According to ωB97M-V//ωB97X-D3(BJ), gaseous NiO(OH) (name: hydroxooxonickel) has a negative-ion energy change on relaxing from the neutral's geometry of -0.07 eV.